Computed values

(101)-oriented alpha-cristobalite SiO<sub>2</sub> with 4.9 Q3 Si-OH surface sites per nm², band of the Si-O stretch of OH bonded to Si (mixed with the bend of OH bonded to Si; motion of the slab's own bonds; 6 modes per cell) at the reacting site before the step O-H* + SiMe3(OEt) → O-SiMe2(OEt)* + CH4, 1.6 nm² cell by r2SCAN+rVV10 → average bond length for the stretching mode 1.630 Å, Cartesian IFC between the bonded atoms in the bond direction 26.3 eV/Å², contrib. of named motion to band 54 %